Computed values

SCAN gives Cl substituting for I (next to 2 Mg and 1 Sr) in a sheet of SrMg2I6 (1 in 18) a valence band maximum below the vacuum level of 6.82 eV.
vdW-DF-C09 predicts that Al at the Si position in rhombohedral Li$_{4}$Pt$_{3}$Si (R32) (1-in-4 replacement) has a density of electronic states g(E) within roughly 0.4 eV on either side of the Fermi level of 0.254 states/eV per atom.
DFT-r2SCAN predicts that TaCrFe2Ir12 (Pmm2) (remark: not the ground state) has a density of electronic states g(E) within roughly 0.4 eV on either side of the Fermi level of 0.734 states/eV per atom, a spin polarisation of the electronic states near the Fermi level of 27.94 %, a maximum local spin moment of 3.314 μB and an energy of mixing ΔE$_{mix}$ (reference states: CrFeIr$_{6}$ and TaFeIr$_{6}$, both in space group Pmma) of 7.454 meV/atom.
r2SCAN+D3(BJ) predicts that a neutral Ti vacancy (6-fold site) in monoclinic HfTi$_{2}$VO$_{8}$ (Cm) (36-atom cell, μ$_{i}$ = μ$_{i}$(pure element)) (remark: doubtful: it includes the strain energy of another functional's geometry) has a ΔE$_{f}$ of 10.63 eV.
DFT-HSE06 predicts that the (110) surface plane of monoclinic Co$_{2}$Hf$_{3}$Si$_{4}$ (C2/m) (14.2 Å thick) has a density of electronic states g(E) within roughly 0.2 eV on either side of the Fermi level of 0.406 states/eV per atom.
DFT-PBEsol predicts that a film, in (0001) orientation, of Ru$_{2}$IrO$_{6}$ (slab thickness ca. 8 Å, Miller indices {111} in the underlying cubic lattice, Se substitution at the outermost O positions) has a work function Φ of 5.18 eV.
r2SCAN+SOC gives Ta at the Ti position in tetragonal Ti$_{2}$NbSn (P4/mmm) (1-in-16 replacement) (remark: doubtful: it includes the strain energy of another functional's geometry) a substitution energy E$_{sub}$ of 0.37 eV.
DFT-HSE06 predicts that the (100) surface plane of tetragonal Cu$_{2}$InFeSe$_{4}$ (I$\bar{4}$2m) (14.1 Å thick) has a calculated band gap E$_{g}$ of 0.00 eV.